First-principles data

1. Fe₄Pd₅(1 0 0) surface (I4/mmm), 8.0 Å slab: MEAM (force field) surface energy σ 2.14 J m-2
2. In₃P₂As(0 1 0) surface (Cc), 12.6 Å slab: MACE-MPA-0 (machine-learned potential) surface energy σ 0.50 J m-2
3. alpha″-Fe₈N(1 0 1) surface, 4.1 Å slab: hybrid DFT (HSE06) (remark: doubtful: it includes the strain energy of another functional's geometry) surface energy σ 2.21 J m-2
4. NbMnIrAl(1 1 0) surface (F4̄3m), 4.3 Å slab: HISS (remark: doubtful: it includes the strain energy of another functional's geometry) surface energy σ 1.72 J m-2
5. Cu2SnS2Se (Cmc21), (110) surface, 17.3 Å film: PET-OMat-S (machine-learned potential) surface energy σ 0.37 J m-2
6. Hg₂Zn₃SeTe₄(112̄0) surface (R3m), 4.4 Å slab: DFT (PBEsol) surface energy σ 0.21 J m-2
7. MgAgSn (I4/mmm), (110) surface, 6.8 Å film: DFT (PBEsol) surface energy σ 0.77 J m-2
8. V2FeGa (Ama2), (110) surface, 9.3 Å film: DFT-LDA (remark: doubtful: it includes the strain energy of another functional's geometry) surface energy σ 2.93 J m-2